Q: What does PBEsol give for cubic gallium aluminum nitride (Ga<sub>3</sub>AlN<sub>4</sub>) [P-43m, no. 215] ((001) in-plane biaxial strain of -1%) (remark: without LO-TO splitting)?
A: The highest Γ-point phonon frequency is 701 cm^-1.

Q: What does BLYP+D3 give for beta-Ge3N4 [P63/m] (+2% uniaxial strain along [0001])?
A: The theoretical electronic band gap is 1.69 eV.

Task: estimate the WC result for TaB [Fm-3m] (on the lattice of TaC) (remark: without LO-TO splitting).
Answer: highest Γ-point phonon frequency 673 cm^-1

Q: What does RPBE give for gamma-Ni (ferromagnetically ordered)?
A: The magnetic moment is 0.64 μB per atom.
As measured, Ni (Fm-3m) has a saturation moment per atom of 0.6 μB (bulk).

Q: What does PBEsol+SOC give for cubic rubidium iodide (RbI) [Pm-3m, no. 221] (same cell size and shape as CsI)?
A: The conduction-band effective mass is 0.30 m_e.
Experiment gives unstrained RbI (Fm-3m) an electron mass of 0.72 m_e (polaron mass, cyclotron resonance).

Q: What does HSE06 give for LiLa2FeO6 [R-3] (-1.2% biaxial strain in the (0001) plane)?
A: The magnetic moment is 0.30 μB per atom.

Q: What does MACE-MPA-0 (machine-learned potential) give for cubic Ni-Fe compound NiFe [Pm-3m, no. 221]?
A: The relative energy vs. the R-3m polymorph is 38.19 meV atom⁻¹.

Task: estimate the LDA result for RuRhCo2 [P3m1].
Answer: ΔE<sub>f</sub> 0.10 eV per atom